Calculated properties

- TiCrCuSe$_{4}$ [Imma]: DFT (r2SCAN) formation energy -0.93 eV atom⁻¹
- MgCu$_{2}$GeTe$_{4}$ [I$\bar{4}$2m]: DFT (r2SCAN) formation energy -0.34 eV atom⁻¹
- CdBa$_{2}$As$_{2}$ [Cmc2$_{1}$]: HSE06+D3 formation energy -1.13 eV atom⁻¹
- SnTlY [I4$_{1}$/amd]: r²SCAN+rVV10 formation energy -0.57 eV atom⁻¹
- Y6IrO12 [R-3]: DFT (r2SCAN) formation energy -3.26 eV atom⁻¹
- alpha-BaZrP$_{2}$O$_{8}$ [C2/m]: r²SCAN+rVV10 formation energy -3.12 eV atom⁻¹
- LaBa$_{4}$O$_{5}$ [I4]: r²SCAN+rVV10 formation energy -2.91 eV atom⁻¹
- Ru3Si7 [Im-3m]: DFT-PBEsol formation energy -0.45 eV atom⁻¹
- TmFeO3 [Pnma]: DFT (r2SCAN) formation energy -2.87 eV atom⁻¹
- AlY$_{5}$ [C2/m]: r²SCAN+rVV10 formation energy -0.12 eV atom⁻¹
- Rb$_{2}$CN$_{2}$ [C2/m]: rev-vdW-DF2 formation energy -0.53 eV atom⁻¹
- Ta$_{5}$Sr$_{3}$O$_{15}$ [P4/mbm]: DFT (r2SCAN) formation energy -3.25 eV atom⁻¹
- Sn7SiO16 [Immm]: DFT (r2SCAN) formation energy -1.94 eV atom⁻¹
- TiSiO3 [C2/m]: r²SCAN+U+rVV10 formation energy -2.89 eV atom⁻¹
- ScZnRbTe$_{3}$ [Cmcm]: r²SCAN+rVV10 formation energy -1.17 eV atom⁻¹
- Mn$_{2}$VB$_{4}$ [Immm]: DFT (r2SCAN) formation energy -0.63 eV atom⁻¹
- BeNi$_{5}$B$_{2}$ [I4/mcm]: DFT (r2SCAN) formation energy -0.28 eV atom⁻¹
- V2NiAs3 [C2/m]: DFT (r2SCAN) formation energy -0.52 eV atom⁻¹
- Tl$_{2}$Sb$_{3}$Te$_{6}$ [R$\bar{3}$m]: r²SCAN+rVV10 formation energy -0.19 eV atom⁻¹
- Pd$_{3}$Ti$_{2}$ [Cmcm]: DFT-PBEsol formation energy -0.62 eV atom⁻¹
- ZrPbO$_{4}$ [P2/c]: r²SCAN+rVV10 formation energy -2.37 eV atom⁻¹
- Al$_{4}$Sc$_{5}$ [P6$_{3}$/mcm]: DFT (r2SCAN) formation energy -0.39 eV atom⁻¹
- CrVO4 [C2/m]: r²SCAN+U formation energy -2.34 eV atom⁻¹
- W$_{3}$Nb$_{5}$Na$_{3}$K$_{5}$O$_{24}$ [P1]: DFT (r2SCAN) formation energy -2.59 eV atom⁻¹
- CrMnSb2 [P-3m1]: DFT (r2SCAN) formation energy -0.19 eV atom⁻¹
- Sc$_{5}$Sb$_{4}$Te [Immm]: r²SCAN+rVV10 formation energy -1.19 eV atom⁻¹
- SrV2O6 [Pbcn]: DFT (r2SCAN) formation energy -2.80 eV atom⁻¹
- ilmenite-type SnCaO$_{3}$: optB86b-vdW formation energy -2.44 eV atom⁻¹
- Al$_{4}$SrO$_{7}$ [Pnma]: DFT (r2SCAN) formation energy -3.24 eV atom⁻¹
- Tm5Hg2Te2 [Cmce]: r²SCAN+rVV10 formation energy -0.97 eV atom⁻¹
- WIn$_{6}$O$_{12}$ [R$\bar{3}$]: r²SCANh formation energy -1.94 eV atom⁻¹
- AlSrGeH [P3m1]: DFT (r2SCAN) formation energy -0.61 eV atom⁻¹